{"compound": "CaInSi", "space_group": "P3m1", "system": "(0001) surface", "method": "r²SCAN", "surface energy [J/m²]": 0.7}
{"compound": "lithium zirconium tantalum nitride LiZr₃TaN₆", "space_group": "#206", "system": "(1 0 0) face", "method": "r²SCAN", "surface energy [J/m²]": 1.5}